Calculated properties

A Zn atom (bonded to 4 O; 3.00 Å from the defect) at interstitial H (charge -1; as H on metal; nearest metals Zn at 1.6 Å, Zn at 1.7 Å, In at 3.0 Å, Zn at 3.0 Å and In at 3.1 Å) in amorphous In-Zn oxide (In:Zn = 1:3) was studied in r2SCAN (remark: such values missed their lab check; a learned potential made the glass; the structure isn't a minimum in HSE06; usually not the lowest form at this charge), where its ⁶⁷Zn quadrupole coupling C_Q (eQV_zz/h) equals 20.1 MHz and its electric-field-gradient (EFG) asymmetry η equals 0.86.
A Zn atom (bonded to 3 O; to 4 O without the defect; 1.60 Å from the defect) at an O vacancy (charge 0; the missing O was bonded to 1 Ga and 2 Zn; nearest metals Zn at 1.6 Å, Ga at 1.6 Å, Zn at 2.1 Å, Zn at 3.3 Å and Ga at 3.3 Å) in amorphous In-Ga-Zn-O (In:Ga:Zn = 1:1:2) was studied in LAK on r²SCAN geometries (remark: such values missed their lab check; a learned potential made the glass; includes a lasting rearrangement of the glass; the sign means little, as η is near 1), where its ⁶⁷Zn quadrupole coupling C_Q (eQV_zz/h) equals 11.6 MHz.
A Zn atom (bonded to 4 O; 3.13 Å from the defect) at interstitial H (charge -1; as H on metal; nearest metals Zn at 1.7 Å, Ga at 1.7 Å, Zn at 2.7 Å, Zn at 3.0 Å and Zn at 3.1 Å) in amorphous oxide of Ga and Zn in the atomic ratio 1:2 was studied in LAK on r²SCAN geometries (remark: such values missed their lab check; a learned potential made the glass; usually not the lowest form at this charge), where its ⁶⁷Zn quadrupole coupling C_Q (eQV_zz/h) equals -14.0 MHz.
A Zn atom (bonded to 4 O; 3.83 Å from the defect) at an O vacancy (charge +2; the missing O was bonded to 3 Ga; nearest metals Ga at 1.6 Å, Ga at 2.1 Å, Ga at 2.7 Å, Ga at 2.7 Å and In at 3.2 Å) in melt-quenched amorphous InGaZnO4 (quench rate 3 K/ps) was studied in LAK on r²SCAN geometries (remark: such values missed their lab check; a learned potential made the glass; includes a lasting rearrangement of the glass), where its ⁶⁷Zn quadrupole coupling C_Q (eQV_zz/h) equals 15.5 MHz.
Within HSE06 on r²SCAN geometries, a Zn atom (bonded to 4 O; 3.37 Å from the defect) at an O vacancy (charge +2; the missing O was bonded to 1 In and 2 Zn; nearest metals In at 2.1 Å, Zn at 2.3 Å, Zn at 2.4 Å, Zn at 3.1 Å and Zn at 3.1 Å) in amorphous oxide of In and Zn in the atomic ratio 1:5 (remark: such values missed their lab check; a learned potential made the glass; the sign means little, as η is near 1) is found to have a ⁶⁷Zn quadrupole coupling C_Q (eQV_zz/h) of -14.0 MHz.
A Zn atom (neighbours O at 1.96, 1.98 and 1.99 Å; H at 1.64 Å; nearest metal Zn at 2.97 Å; 1.64 Å from the defect) at interstitial H (charge -1; as H on metal; nearest metals Zn at 1.6 Å, Zn at 1.7 Å, Ga at 3.0 Å, Ga at 3.1 Å and Zn at 3.6 Å) in amorphous In-Ga-Zn-O (In:Ga:Zn = 1:1:4) was studied in HSE06 on r²SCAN geometries (remark: such values missed their lab check; a learned potential made the glass; usually not the lowest form at this charge), where its ⁶⁷Zn quadrupole coupling C_Q (eQV_zz/h) equals -6.1 MHz and its electric-field-gradient (EFG) asymmetry η equals 0.69.
Within r2SCAN, a Zn atom (bonded to 4 O; 3.66 Å from the defect) at an O vacancy holding two H (charge +2; as one H on metal and a hydroxyl; the missing O was bonded to 2 Ga and 1 Zn; nearest metals Ga at 1.5 Å, Zn at 2.4 Å, Ga at 2.5 Å, Zn at 3.1 Å and Zn at 3.3 Å) in amorphous Ga-Zn oxide (Ga:Zn = 1:1) (remark: such values missed their lab check; a learned potential made the glass) is found to have a ⁶⁷Zn quadrupole coupling C_Q (eQV_zz/h) of 30.7 MHz and an electric-field-gradient (EFG) asymmetry η of 0.48.
Within HSE06 on r²SCAN geometries, a Zn atom (bonded to 4 O; 2.37 Å from the defect) at interstitial H (charge -1; as a hydroxyl; nearest metals Zn at 2.4 Å, Zn at 2.4 Å, Ga at 2.8 Å, In at 2.9 Å and Ga at 3.0 Å) in amorphous In-Ga-Zn-O (In:Ga:Zn = 2:1:1) (remark: such values missed their lab check; a learned potential made the glass; it may ionize in a larger cell; metals trap two of the electrons, and in HSE06 such forms are almost never as stable as charge +1) is found to have a ⁶⁷Zn quadrupole coupling C_Q (eQV_zz/h) of 19.1 MHz.